First-principles data

HSEsol predicts that RbTlSe$_2$ in I$\bar{4}$m2, No. 119 has a calculated band gap of 1.09 eV. HSE06 gives SrLa$_2$Se$_4$ in I$\bar{4}$2d, No. 122 a calculated band gap of 2.64 eV. HSE06 gives HgCdSe2 in Pna21 a calculated band gap of 0.72 eV. PBE gives ThUCoRu5 in P4/mmm a calculated band gap of 0.00 eV. GW (G0W0 from r2SCAN) gives Be$_2$PdS$_3$ in P4$_2$/mmc, No. 131 (start: r²SCAN) a calculated band gap of 2.38 eV. r²SCAN predicts that CeTi$_2$Si$_2$C in P4/mmm, No. 123 has a calculated band gap of 0.00 eV. HSE06 predicts that K3BSe3 in P21/m has a calculated band gap of 3.10 eV. an optimally tuned hybrid with spin-orbit coupling predicts that CsH$_4$F$_5$ in Fdd2, No. 43 has a calculated band gap of 13.49 eV. PBE gives D024 TiNi$_3$ a calculated band gap of 0.00 eV. r2SCAN+U gives MnCrO3 in Cc a calculated band gap of 1.07 eV. LDA gives LaCuP in P6$_3$/mmc, No. 194 a calculated band gap of 0.00 eV. PBE gives CoAl$_2$CrO$_6$ in Cm, No. 8 a calculated band gap of 0.89 eV. PBE gives (H3O)Cl in R3m a calculated band gap of 5.48 eV. HSEsol gives LiBaSb in P-6m2 a calculated band gap of 1.14 eV. r²SCAN predicts that KLi$_2$NbO$_4$ in I$\bar{4}$2m, No. 121 has a calculated band gap of 5.53 eV. In experiments on USn3 (Pm-3m), the band gap is 0 eV (a metal, no gap). r²SCAN gives USn$_3$ in Pm$\bar{3}$m, No. 221 a calculated band gap of 0.00 eV. r²SCAN gives LuScZrO$_5$ in Cc, No. 9 a calculated band gap of 4.35 eV. HSE06 gives RaHfO$_3$ in Pm$\bar{3}$m, No. 221 a calculated band gap of 5.21 eV. r²SCAN predicts that AcPtGe in P63/mmc has a calculated band gap of 0.00 eV. HSE06 gives SbBO$_3$ in Pc, No. 7 a calculated band gap of 4.41 eV. GW (G0W0 from r2SCAN) gives K$_2$PdO$_2$ in Immm, No. 71 (start: r²SCAN) a calculated band gap of 3.67 eV. r²SCAN predicts that Li$_3$Sc$_3$Ni$_2$Pb$_3$ in P3m1, No. 156 has a calculated band gap of 0.00 eV. HSE06 predicts that Lu$_4$Hf$_2$O$_7$N$_2$ in C2/m, No. 12 has a calculated band gap of 4.38 eV. HSE06 gives potassium peroxide (K$_2$O$_2$) in Cmce, No. 64 a calculated band gap of 4.12 eV.